Simulation summary

| crystal | space group | case | functional | remark | result |
|---|---|---|---|---|---|
| amorphous InGaZnO4 with a surface OH density of 6.9 nm⁻² | - | reaction O-SiH(NMe2)2* + H2O → O-SiH(NMe2)(OH)* + HNMe2 (co-reactant's ligand exchange; following O-H* + SiH(NMe2)3 → O-SiH(NMe2)2* + HNMe2; the grafted Si is bonded to one O of the surface), 1.16 nm² surface cell | r2SCAN+rVV10 | one patch of a glass that a learned potential made | highest occupied level of the slab (before the step, relative to vacuum) -5.55 eV; lowest unoccupied level of the slab (before the step, relative to vacuum) -3.71 eV; highest occupied level of the slab (after the step, with any gaseous product gone, relative to vacuum) -5.57 eV; lowest unoccupied level of the slab (after the step, with any gaseous product gone, relative to vacuum) -3.78 eV |
| gas-phase oxidative addition NbCp(CO)3 + SiH2Cl2 → NbH(SiHCl2)Cp(CO)3 | - | - | ωB97M-V//ωB97X-D3(BJ) | - | Eckart tunneling factor at the highest transition state (100 °C) 1; Eckart tunneling factor at the highest transition state (200 °C) 1; Eckart tunneling factor at the highest transition state (300 °C) 1; Eckart tunneling factor at the highest transition state (400 °C) 1 |
| HfO4Zr | Pc | La(Hf)-W(Hf) associate, polar orthorhombic phase, Hf and Zr in alternate (001) planes, charge -2, spin 3/2, about C1 symmetry, nucleus: Hf with 7 O at 2.03 to 2.28 Å, 3.78 Å from the atom with the most spin | PBEsol on HSE06 geometries | hardly checked against measurements for such a metal; the isotropic part lacks core polarization | isotropic ¹⁷⁷Hf hyperfine coupling a 2.29 MHz; axial ¹⁷⁷Hf hyperfine coupling b (A∥ = a + 2b) -0.17 MHz |
| non-crystalline Ga-Zn oxide of metal composition Ga:Zn = 1:2 | - | Ga atom (neighbours O at 1.83, 1.84 and 1.87 Å; H at 1.62 Å; nearest metal Zn at 2.78 Å; 1.62 Å from the defect) at an O vacancy with one H 2.1 Å away (charge +1; as H on metal; the missing O was bonded to 3 Ga; the metals nearest to the vacant site are Ga at 1.9 Å, Ga at 2.2 Å, Ga at 2.4 Å, Zn at 2.6 Å and Zn at 2.7 Å) | DFT-r2SCAN | not checked against measurements; a learned potential made the glass; without the cell's charged background, about 0.2 eV higher per unit of positive charge; with the core hole its sign may differ | initial-state Ga 1s binding-energy shift (relative to its element's mean in the defect-free film) 0.30 eV; initial-state Ga 1s binding-energy shift (relative to the same atom without the defect) -0.05 eV |